Simulation summary

At the r²SCAN level, CdZnC2O6 [R-3] (remark: doubtful: it includes the strain energy of another functional's geometry) shows a ΔH_mix relative to CdCO3 (R-3c) and ZnCO3 (R-3c) of -1.348 meV per atom.